Simulation summary

According to DFT-PBEsol, HgMn (#221) (at the lattice parameters of MnZn) has a D(E) averaged from about 0.2 eV below to about 0.2 eV above EF of 0.752 states/eV per atom, a mean carrier speed at the Fermi energy of 2.804 10⁵ m/s, a spin polarization ratio near the Fermi energy of -60.35 %, a C11 of 343.8 GPa, a C12 of 391.0 GPa and a C44 of 216.5 GPa. At the DFT (LDA) level, MoTaN (#129) shows a D(E) averaged from about 0.2 eV below to about 0.2 eV above EF of 0.260 states/eV per atom.